Calculated properties

crystal & symmetry & system & functional & remark & result \\
\hline
HfZrO4 & Pc & C on O's site next to N on O's site, an ordered alloy, in its lowest form at each charge & DFT-HSE06 & the supercell may bias an open shell's anisotropy; not checked against measurements & Fermi level above E$_{V}$ at which the stable charge state changes between +1 and 0, for a hydrostatic volume change of -1.5% 3.552 eV; Fermi level above E$_{V}$ at which the stable charge state changes between +1 and 0, for a hydrostatic volume change of +1.5% 3.650 eV; Fermi level above E$_{V}$ at which the stable charge state changes between +1 and 0, with -2% biaxial strain in the (001) plane 3.642 eV; Fermi level above E$_{V}$ at which the stable charge state changes between +1 and 0, with +2% biaxial strain in the (001) plane 3.610 eV; (+1/0) charge transition level above the VBM at -1% strain under uniaxial stress along [100] 3.586 eV; (+1/0) charge transition level above the VBM at +1% strain under uniaxial stress along [100] 3.610 eV \\
2H-AlN & - & Li atom occupying an Al lattice site next to a C atom occupying a N lattice site, in its lowest form at each charge & DFT-HSE06 & the pair may not be bound; not checked against measurements & Fermi level above E$_{V}$ at which the stable charge state changes between -2 and -3, for a hydrostatic volume change of -1.5% 4.097 eV; Fermi level above E$_{V}$ at which the stable charge state changes between -2 and -3, for a hydrostatic volume change of +1.5% 4.013 eV; Fermi level above E$_{V}$ at which the stable charge state changes between -2 and -3, with -2% biaxial strain in the (001) plane 4.369 eV; Fermi level above E$_{V}$ at which the stable charge state changes between -2 and -3, with +2% biaxial strain in the (001) plane 3.716 eV; (-2/-3) charge transition level above the VBM at -1% strain under uniaxial stress along [100] 4.118 eV; (-2/-3) charge transition level above the VBM at +1% strain under uniaxial stress along [100] 3.995 eV \\